Calculated properties

Task: estimate the PBEsol result for Sn2GeSi in R3m.
Answer: lattice parameter along the a axis 4.278 Å, lattice constant c 20.95 Å, mass per unit volume 5.073 g cm⁻³ and ⟨dNN⟩ 2.510 Å

Task: estimate the rigid-ion Morse (force field) result for orthorhombic perovskite barium titanate (+2% biaxial strain in the (010) plane) (remark: doubtful).
Answer: energy difference ΔE with respect to the unstrained lattice 10.66 meV per atom and average in-plane stress (tensile positive) 6.445 GPa

Task: estimate the PBEsol result for a two-dimensional (2D) nanosheet of TaNI.
Answer: work function 3.8 eV

Q: What does vdW-DF-cx give for calcium peroxide (CaO2) in I4/mmm?
A: The effective mass of electrons is 1.51 mₑ.

Q: What does PW91 give for Si4GeC3 in P-43m (remark: doubtful)?
A: The electronic density of states near the Fermi level (within about 0.2 eV) is 0.105 states/eV per atom.

Task: estimate the PET-OMat-S (machine-learned potential) result for B2 nickel monoaluminide (-2% uniaxial strain along [110]).
Answer: energy difference ΔE with respect to the unstrained lattice 2.855 meV per atom and stress along the uniaxial loading direction (positive for tension) -3.737 GPa

Q: What does PBEsol give for FeIr3 in Pm-3m?
A: The bulk elastic modulus is 362 GPa.

Q: What does GW (G₀W₀@PBE) give for Ga2SeS in R3m?
A: The calculated E_gap is 2.1 eV.